crystal; system; functional; remark; thermochemical threshold energy at 0 K [eV]
gas-phase ion-pair formation e⁻ + Ge(allyl)Cl3 → Ge(allyl)Cl2⁺ + Cl⁻ + e⁻; -; CCSD(T)//ωB97X-D3(BJ); not checked against measurements; 7.99
gas-phase dissociative electron attachment e⁻ + CoCp(PMe3) → Co(PMe3)⁻ (as loosely held pieces) + Cp; -; ωB97M-V//ωB97X-D3(BJ); not checked against measurements; 3.69
gas-phase dissociative electron attachment e⁻ + NbPhCl4 → NbCl4 + Ph⁻; -; r2SCAN-D4//ωB97X-D3(BJ); not checked against measurements; 1.24
gas-phase dissociative electron attachment e⁻ + CrO2Et2 → CrO2Et + C2H5⁻; -; CCSD(T)//ωB97X-D3(BJ); "not checked against measurements; some of this molecule's thresholds have a large triples correction"; 2.33
gas-phase dissociative electron attachment e⁻ + ScCp2H → ScCpH + Cp⁻; -; B2GP-PLYP-D3(BJ)//ωB97X-D3(BJ); not checked against measurements; 2.85
gas-phase dissociative ionization e⁻ + Ti(allyl)Cl3 → Ti(allyl)Cl2 + Cl⁺ + 2 e⁻; -; CCSD(T)//ωB97X-D3(BJ); "not checked against measurements; some of this molecule's thresholds have a large triples correction"; 16.51
the gas-phase ion-pair formation e⁻ + Y(OH)(OiPr)2 → Y(OiPr)2⁺ + OH⁻ + e⁻; -; r2SCAN-D4//ωB97X-D3(BJ); not checked against measurements; 8.76
gas-phase dissociative ionization e⁻ + Ti(OMe)4(OMe2) → Ti(OMe)3(OMe2)⁺ + OCH3 + 2 e⁻; -; ωB97M-V//ωB97X-D3(BJ); not checked against measurements; 8.83
gas-phase ion-pair formation e⁻ + YPhCl2 → YPhCl⁺ + Cl⁻ + e⁻; -; CCSD(T)//ωB97X-D3(BJ); not checked against measurements; 7.69
the gas-phase dissociative ionization e⁻ + PtCl2(cod) → PtCl2⁺ + cod + 2 e⁻; cod: 1,5-cyclooctadiene; ωB97M-V//ωB97X-D3(BJ); not checked against measurements; 13.89
gas-phase ion-pair formation e⁻ + MnCp(CO)2(PH3) → Mn(CO)2(PH3)⁺ + Cp⁻ + e⁻; -; r2SCAN-D4//ωB97X-D3(BJ); "not checked against measurements; the double hybrid and the other functionals disagree"; 9.35
gas-phase dissociative electron attachment e⁻ + Sc(tBu)Cl2 → Sc(tBu)Cl + Cl⁻; -; ωB97M-V//ωB97X-D3(BJ); not checked against measurements; 1.78
gas-phase dissociative electron attachment e⁻ + Si(CH2tBu)Cl3 → SiCl3⁻ + CH2tBu; -; CCSD(T)//ωB97X-D3(BJ); not checked against measurements; 0.99
the gas-phase dissociative electron attachment e⁻ + YEt2(OH) → YEt(OH) + C2H5⁻; -; B2GP-PLYP-D3(BJ)//ωB97X-D3(BJ); not checked against measurements; 2.96
gas-phase dissociative ionization e⁻ + ScH(OiPr)2 → ScH(OiPr)⁺ + OiPr + 2 e⁻; -; r2SCAN-D4//ωB97X-D3(BJ); not checked against measurements; 10.82
gas-phase dissociative electron attachment e⁻ + SiMe2(NHtBu) → SiMe2⁻ + NHtBu; -; CCSD(T)//ωB97X-D3(BJ); not checked against measurements; 2.72